First-principles data

formula & space group & case & functional & exfoliation energy in HSE06+MBD-FI [meV/Å²] \\
\hline
TiS$_{2}$ & R$\bar{3}$m & scheme: MBD-FI, parts: layers & HSE06+MBD-FI (on r2SCAN+rVV10's structures, with its gain from restacking) & 18.9 \\
CrSiTe3 & R-3 & scheme: MBD-FI, parts: layers & HSE06+MBD-FI (on r2SCAN+rVV10's structures) & 15.8 \\
Bi$_{2}$PbSe$_{4}$ & R$\bar{3}$m & scheme: MBD-FI, parts: layers & HSE06+MBD-FI (on r2SCAN+rVV10's structures) & 11.8 \\
AlAsO$_{3}$ & R$\bar{3}$ & scheme: MBD-FI, parts: layers & HSE06+MBD-FI & 9.2 \\
CdOHCl & P6$_{3}$mc & scheme: MBD-FI, parts: layers & HSE06+MBD-FI (on r2SCAN+rVV10's structures) & 39.4 \\
orthorhombic GeS & Pnma & scheme: MBD-FI, parts: layers & HSE06+MBD-FI & 30.3 \\
Nb$_{2}$Te & P4/nmm & scheme: MBD-FI, parts: layers & HSE06+MBD-FI & 41.1 \\
SbSe2 & C2/m & scheme: MBD-FI, parts: layers & HSE06+MBD-FI (on r2SCAN+D4's structures) & 16.3 \\
1T-CrSe$_{2}$ & - & scheme: MBD-FI, parts: layers & HSE06+MBD-FI (on r2SCAN+rVV10's structures) & 26.6 \\